First-principles data

## amorphous In-Ga-Zn-O (In:Ga:Zn = 1:3:2), O atom (bonded to 1 In, 1 Ga and 1 Zn; 3.19 Å from the defect) at an O vacancy (charge 0; the missing O was bonded to 1 In and 2 Ga; nearest metals Ga at 1.5 Å, Ga at 1.6 Å, In at 2.7 Å, Zn at 3.3 Å and In at 3.5 Å)
LAK on r2SCAN geometries results
remark: such values missed their lab check; a learned potential made the glass
¹⁷O quadrupole coupling constant (C_Q): 5.07 MHz

## gallium nitride (GaN), Mg dopant on a Ga site next to a N vacancy (Mg$_{\mathrm{Ga}}$–V$_{\mathrm{N}}$), charge +1, spin 1/2, about Cs symmetry, nucleus: Ga with 3 N at 1.89 to 1.90 Å, with the most spin, mean of 2 alike
PBEsol on HSE06 geometries results
remark: this charge is never the stable one; the isotropic part lacks core polarization
⁶⁹Ga isotropic hyperfine coupling: 122 MHz
Ga-69 dipolar hyperfine constant A$_{dip}$ (A∥ = A$_{iso}$ + 2A_dip): 30.4 MHz

## Pca2₁ Hf$_{0.5}$Zr$_{0.5}$O$_2$ with 12.5% Y on cation sites, compensated by vacancies on 3.12% of O sites, (111) film, biaxial strain ε = -2%, one quasi-random cation arrangement in a Hf$_{14}$Zr$_{14}$Y$_4$O$_{62}$ cell
r2SCAN+rVV10 results
mean Born effective charge on Y atoms: 3.95 e
mean Born effective charge on Hf atoms: 5.16 e
mean Born effective charge on Zr atoms: 5.27 e
mean Born effective charge on O atoms: -2.61 e

## gas-phase reaction Zr(MeCp)2Me(OMe) + HF → Zr(MeCp)MeF(OMe) + MeCpH
ωB97M(2)//PBE0-D3(BJ) results
remark: not checked against measurements; the barrier from the reactants' complex may be much higher
enthalpy of activation at 298 K (one step, relative to separated reactants): 59.6 kJ mol⁻¹

## unsupported (100) nanosheet comprising 6 cationic layers of antipolar Pbca-HfO$_2$, orientation given for a 10.0 × 5.2 × 5.0 Å bulk cell, each surface carrying 1 adsorbed HF per 26 Å²
r2SCAN+rVV10 results
remark: not checked against measurements; sensitive to the arrangement of H; the k-mesh can miss a band edge
χ (bulk CBM, two-surface average): 3.48 eV

## the reaction Al(C2H5)3* → Al(C2H5)2* + C2H5* on Al/Ir-terminated IrAl(110)
RPBE//rev-vdW-DF2 results
remark: a bond is so stretched that an adsorbate may be little more than its pieces; it probably has a faster way to split; no saddle, as the path falls straight to the products; the top lies below the separated reactants or products
E$_{max}$(proposed path) − E(adsorbed reactant): -0.05 eV

## amorphous In-Ga oxide (In:Ga = 1:1), O atom (bonded to 1 In and 2 Ga; 2.76 Å from the defect) at interstitial H (charge +1; as a hydroxyl; nearest metals Ga at 2.4 Å, In at 2.6 Å, In at 2.6 Å, In at 2.9 Å and In at 3.2 Å)
LAK on r2SCAN geometries results
remark: such values missed their lab check; a learned potential made the glass
¹⁷O quadrupole coupling constant (C_Q): 5.12 MHz

## oxygen vacancy (V_O) close to the interface between amorphous Al$_2$O$_3$ and amorphous InGaZn$_4$O$_7$, 2.1 Å deep in the a-Al$_2$O$_3$ layer measured from interface 2, bonded to 3 Al
r²SCAN results
remark: one site in one model; one charge is only metastable; a nearby site is lower; a lower state of another sort isn't counted; not converged with the cell's size; a lower structure may be missing; the same calculation in HSE06 missed its lab check
defect level (+2/+1) above E$_V$ of a-InGaZn$_4$O$_7$: 2.61 eV
defect level (+2/0) above E$_V$ of a-InGaZn$_4$O$_7$: 1.97 eV

## IrGe in Pnma, r2SCAN structure, axes b < a < c
LAK results
(ρ₀λ)_a, constant mean free path: 17.7 ×10⁻¹⁶ Ω m²
ρλ along the b axis at constant λ: 7.91 ×10⁻¹⁶ Ω m²
ρ₀λ product along c (constant mean free path approximation): 11.8 ×10⁻¹⁶ Ω m²
resistivity times electron mean free path (same λ for all states, from the directional mean of the conductivity): 11.2 ×10⁻¹⁶ Ω m²

## HfZrO4 in Pc, Mg on Hf's site next to N on O's site, an ordered alloy, in its lowest form at each charge
r²SCAN results
remark: not checked against measurements
(3+/2+) triple donor level above the valence band: 0.57 eV
shift per unit pressure of the (+3/+2) defect level measured from the valence band edge, E$_T$ − E$_V$: -21 meV/GPa
pressure coefficient of the energy separation from the (+3/+2) level up to the CBM: 34 meV/GPa

## the product complex of the gas-phase ligand exchange NbF5 + AlCl3 → NbClF4 + AlCl2F, singlet
ωB97X-D3(BJ) results
length of the Nb–F bond that is cleaved in the reaction: 2.14 angstrom
MBO(Nb–F) for the bond broken during the reaction: 0.33
length of the Al–Cl bond that is cleaved in the reaction: 4.80 angstrom
MBO(Al–Cl) for the bond broken during the reaction: 0.00
Nb–Cl distance (bond formed in the reaction): 2.24 angstrom
Mayer bond order of the Nb–Cl bond formed in the reaction: 1.21

## aluminum nitride (AlN) in P6$_3$mc, ordered substitutional alloy with Sc occupying 1/4 of the Al sites, wurtzite, charge-neutral Al$_3$ScN$_4$ supercell, space group P3m1, Sc occupying entire (0001) planes, uniaxial tension along [0001], other stress components relaxed
r²SCAN results
remark: on a k-mesh that may miss the band edges
calculated energy gap E$_g$ at 12.5% elongation (top of the filled states to bottom of the empty states, vanishing if the solute adds free electrons or holes): 2.48 eV
calculated energy gap E$_g$ at 15% elongation (top of the filled states to bottom of the empty states, vanishing if the solute adds free electrons or holes): 2.27 eV
calculated energy gap E$_g$ at 16.5% elongation (top of the filled states to bottom of the empty states, vanishing if the solute adds free electrons or holes): 2.11 eV
calculated energy gap E$_g$ at 17.5% elongation (top of the filled states to bottom of the empty states, vanishing if the solute adds free electrons or holes): 2.11 eV
calculated energy gap E$_g$ at 18.8% elongation (top of the filled states to bottom of the empty states, vanishing if the solute adds free electrons or holes): 2.02 eV
calculated energy gap E$_g$ at 20% elongation (top of the filled states to bottom of the empty states, vanishing if the solute adds free electrons or holes): 1.49 eV